{"compound": "Ag2B2STe2Se", "space_group": "C2", "method": "GGA-PBEsol", "remark": "without LO-TO splitting", "highest-frequency Γ mode without LO–TO splitting [cm-1]": 631}
{"compound": "Cs₂HgSe₄Sn", "space_group": "I-4, No. 82", "method": "GGA-PBEsol", "remark": "without LO-TO splitting", "highest-frequency Γ mode without LO–TO splitting [cm-1]": 225}
{"compound": "AgTi₄Zn", "space_group": "P4/mmm, No. 123", "method": "GGA-PBEsol", "cell volume per atom [Å³/atom]": 16.1}
{"compound": "InKP₂S₆", "space_group": "Imm2, No. 44", "method": "MS2", "remark": "doubtful: it includes the strain energy of another functional's geometry", "formation energy from the elements [eV per atom]": -0.50}